DFT results

Compound  Symmetry  Functional  Remark  WRhNi$_2$–NbRhNi$_2$ mixing energy (P4/mmm endmembers as reference) [meV atom⁻¹]
NbW$_3$Rh$_4$Ni$_8$  I4/mmm, no. 139  LDA  doubtful: it includes the strain energy of another functional's geometry  2.317
Nb$_3$WRh$_4$Ni$_8$  I4/mmm, no. 139  WC  doubtful: it includes the strain energy of another functional's geometry  3.623
NbWRh2Ni4  Cmmm  RPA@r2SCAN  -  6.867